First-principles data

We ran r2SCANh on RuP8 (space group C2/m) and found that its volume per atom is 17.6 A^3/atom.
When fluorite-type PtSn2 is calculated with DFT-PBEsol, the ρ(300 K) for 8 nm × 8 nm wire is 22.3 μΩ-cm.
When ordered Mg0.6Cd0.4 (space group P4/mbm, no. 127) is calculated with DFT-r2SCAN, the magnetic moment is 0.00 μB/atom.
When indium(II) sulfide (InS) (space group Pnma, no. 62) is calculated with r2SCAN+rVV10, the calculated density is 4.70 g/cc and the cohesive energy is 3.55 eV per atom. When InS (Pnnm) is measured, the density is 5.18 g/cm³.
We ran DFT-r2SCAN on HfRhGe (space group P-62m, no. 189) and found that its calculated E_gap is 0.00 eV.
We ran DFT-r2SCAN on NaSn2As3 (space group P-3m1) and found that its volume per atom is 24.2 A^3/atom.
We ran r2SCAN, averaged at 300 K on sodium metaantimonate (NaSbO3) (space group R-3c, no. 167) and found that its avg. m_h* is 2.85 mₑ.
When SeO2 (space group Pmc21) is calculated with DFT-HSE06, the calculated smallest direct gap is 4.92 eV.